With optB86b-vdW on r²SCAN geometries, we obtain for dissolved Cr in orthorhombic RhSi in Pnma (rich limits set by the pure elements or spontaneous vacancies, ignoring other compounds) (remark: the same calculation in r2SCAN missed its lab check; this route is in doubt) an activation energy for Rh-vacancy-mediated diffusion at equilibrium under Rh-rich conditions, referenced to the most stable site of 5.59 eV and an activation energy for Rh-vacancy-mediated diffusion at equilibrium under Si-rich conditions, referenced to the most stable site of 3.80 eV.